DFT results

## rhombohedral Ge2SeS (space group R3m)
r²SCAN+rVV10 and r²SCAN results
remark: signs depend on the cell's orientation
d15 coefficient: 17.1 pC/N
d22 coefficient: -12.0 pC/N
d31 coefficient: -21.4 pC/N
d33 coefficient: 95.2 pC/N

## tetragonal GaZrMoO6 (space group P4_2nm)
r²SCAN+U and HSE06 results
highest polar LO phonon frequency: 799 1/cm

## Lu2MgS4 thiospinel, at 300 K
DFT (r2SCAN) results
median mean free path of heat-carrying phonons: 120 nm
median phonon group velocity (heat-carrying modes): 2.4 km s⁻¹
median relaxation time of heat-carrying phonons: 64 ps

## orthorhombic K3NO4 (potassium orthonitrate) (space group Pnma), n-type conduction
HSE06+SOC results
maximum power factor divided by relaxation time at 300 K: 3.1 ×10¹⁰ W/(m K² s)
maximum power factor divided by relaxation time at 600 K: 8.4 ×10¹⁰ W/(m K² s)
maximum power factor divided by relaxation time at 900 K: 15 ×10¹⁰ W/(m K² s)

## orthorhombic La3GaOS5 (space group Pnma), at 600 K
DFT (r2SCAN) results
median mean free path of heat-carrying phonons: 12 nm
median phonon group velocity (heat-carrying modes): 2.4 km s⁻¹
median relaxation time of heat-carrying phonons: 4.5 ps

## Dy2CdTe4 (space group Fd-3m)
r²SCAN+rVV10 results
lattice vibrational free energy at 50 K: 16 meV atom⁻¹
lattice vibrational free energy at 100 K: 8 meV atom⁻¹
lattice vibrational free energy at 200 K: -23 meV atom⁻¹
lattice vibrational free energy at 298 K: -66 meV atom⁻¹
lattice vibrational free energy at 600 K: -243 meV atom⁻¹
lattice vibrational free energy at 1000 K: -538 meV atom⁻¹

## monoclinic CuSc2B4O10 (space group P2_1/c), at 600 K
DFT (r2SCAN) results
phonon frequency at 50% of cumulative κ_lat (grain size 100 nm): 126 1/cm
phonon frequency at 90% of cumulative κ_lat (grain size 100 nm): 812 1/cm

## orthorhombic ZnBeS2 (space group Pna2_1)
DFT (r2SCAN) results
total (electronic + ionic) dielectric constant: 8.0

## monoclinic Ba2ZnSbN (space group P2_1/m), mobile holes (h⁺)
HSE06+SOC results
maximum power factor divided by relaxation time at 300 K: 10 ×10¹⁰ W/(m K² s)
maximum power factor divided by relaxation time at 600 K: 23 ×10¹⁰ W/(m K² s)
maximum power factor divided by relaxation time at 900 K: 33 ×10¹⁰ W/(m K² s)

## orthorhombic ZnTaNbO6 (space group P2_12_12), at 300 K
DFT (r2SCAN) results
lattice thermal conductivity: 3.6 W m⁻¹ K⁻¹
lattice thermal conductivity without isotope scattering: 3.7 W m⁻¹ K⁻¹
κph with boundary scattering for 100 nm grains: 2.8 W m⁻¹ K⁻¹
thermal diffusivity of the lattice: 1.3 mm²/s
constant-volume volumetric heat capacity ρc_v: 2.76 MJ/(m³ K)
heat-capacity-weighted relative anharmonic linewidth (% of phonon frequency): 2.2

## rhombohedral KAgBr3 (space group R-3c)
r²SCAN+rVV10 results
theoretical band-gap energy: 0.00 eV

## trigonal CaTaSbO6 (space group P-31c)
DFT (r2SCAN) results
effective LO phonon energy ħω_LO: 69 meV

## AgGaSeS (space group I212121)
DFT (r2SCAN) results
elastic compliance S11 at 0 K: 29.8 1/TPa
elastic compliance S22 at 0 K: 25.4 1/TPa
elastic compliance S33 at 0 K: 34.0 1/TPa
elastic compliance S12 at 0 K: -9.20 1/TPa
elastic compliance S13 at 0 K: -13.9 1/TPa
elastic compliance S23 at 0 K: -13.1 1/TPa

## trigonal BiTeI (bismuth telluroiodide) (space group P3m1), n-type conduction
r²SCAN+SOC results
remark: The undoped crystal's own electrons and holes change the coefficient by 10 μV/K or more up to 10¹⁸ per cm³ at 600 K and up to 10¹⁹ at 900 K, and the second set's often at heavier doping and lower temperature too. Those values hang on the gap, and on giving electrons and holes the same relaxation time. r2SCAN usually makes a gap too narrow. HSE06 gives these bands a gap of 0.44 eV
S at carrier concentration 1e+18 cm⁻³ and T = 900 K: -88 μV/K
S at carrier concentration 1e+19 cm⁻³ and T = 900 K: -208 μV/K
S at carrier concentration 1e+20 cm⁻³ and T = 900 K: -148 μV/K

## monoclinic Au3Sb2F18 (space group P2_1/c)
r²SCAN+rVV10 and HSE06 results
high-frequency dielectric constant ε∞: 2.61
ε_ion: 2.14
refractive index (RI): 1.62
n_max − n_min: 0.163
below-gap reflectance: 0.055
high-frequency polarizability α∞: 26.7 Å³ per formula unit

## orthorhombic Ag3SbS4 (space group Pmn2_1), n-type conduction
r²SCAN+SOC results
remark: The undoped crystal's own electrons and holes change the coefficient by 10 μV/K or more up to 10¹⁸ per cm³ at 900 K, and the second set's often at heavier doping and lower temperature too. Those values hang on the gap, and on giving electrons and holes the same relaxation time. r2SCAN usually makes a gap too narrow. HSE06 gives these bands a gap of 1.20 eV
maximum power factor divided by relaxation time at 300 K: 1.3 ×10¹⁰ W/(m K² s)
maximum power factor divided by relaxation time at 600 K: 3.6 ×10¹⁰ W/(m K² s)
maximum power factor divided by relaxation time at 900 K: 6.4 ×10¹⁰ W/(m K² s)

## trigonal AgNiAlF6 (space group P-31c)
r²SCAN+U results
remark: without LO-TO splitting
highest phonon wavenumber at q = 0 (without LO–TO splitting): 646 1/cm

## orthorhombic ZnMoTeO6 (space group P2_12_12)
r²SCAN+rVV10 results
mean phonon frequency ⟨ω⟩ for Zn atoms: 161 1/cm
mean phonon frequency ⟨ω⟩ for Mo atoms: 283 1/cm
mean phonon frequency ⟨ω⟩ for Te atoms: 183 1/cm
mean phonon frequency ⟨ω⟩ for O atoms: 432 1/cm

## weberite-type Dy3TaO7 (space group C222_1)
DFT (r2SCAN) results
effective LO phonon energy ħω_LO: 71 meV

## B8 magnesium telluride, n-type conduction
HSE06+SOC results
S at carrier concentration 1e+18 cm⁻³ and T = 900 K: -533 μV/K
S at carrier concentration 1e+19 cm⁻³ and T = 900 K: -336 μV/K
S at carrier concentration 1e+20 cm⁻³ and T = 900 K: -154 μV/K

## orthorhombic YBiO3 (space group Pnma)
DFT (r2SCAN) results
lattice vibrational free energy at 50 K: 50 meV atom⁻¹
lattice vibrational free energy at 100 K: 47 meV atom⁻¹
lattice vibrational free energy at 200 K: 34 meV atom⁻¹
lattice vibrational free energy at 298 K: 11 meV atom⁻¹
lattice vibrational free energy at 600 K: -96 meV atom⁻¹
lattice vibrational free energy at 1000 K: -296 meV atom⁻¹

## hexagonal La4VOSe6 (space group P6_3mc), at 300 K
DFT (r2SCAN) results
lattice thermal conductivity: 0.79 W m⁻¹ K⁻¹
lattice thermal conductivity without isotope scattering: 0.79 W m⁻¹ K⁻¹
κph with boundary scattering for 100 nm grains: 0.68 W m⁻¹ K⁻¹
thermal diffusivity of the lattice: 0.49 mm²/s
constant-volume volumetric heat capacity ρc_v: 1.61 MJ/(m³ K)
heat-capacity-weighted relative anharmonic linewidth (% of phonon frequency): 3.4

## tetragonal CdZnSn2Sb4 (space group I-4)
r²SCAN+SOC results
remark: The undoped crystal's own electrons and holes change the coefficient by 10 μV/K or more up to 10¹⁹ per cm³ at 300 K, up to 10¹⁹ at 600 K and up to 10²⁰ at 900 K, and the second set's often at heavier doping and lower temperature too. Those values, of which some even have their sign reversed, hang on the gap, and on giving electrons and holes the same relaxation time. r2SCAN usually makes a gap too narrow
intrinsic thermopower at 300 K: -91 μV/K
intrinsic thermopower at 600 K: -94 μV/K
intrinsic thermopower at 900 K: -87 μV/K

## rhombohedral LaZnSbS (space group R-3m)
r²SCAN+rVV10 results
square root of the per-axis mean-square displacement (MSD) of La at 0 K: 0.038 Å
square root of the per-axis mean-square displacement (MSD) of Zn at 0 K: 0.053 Å
square root of the per-axis mean-square displacement (MSD) of Sb at 0 K: 0.040 Å
square root of the per-axis mean-square displacement (MSD) of S at 0 K: 0.052 Å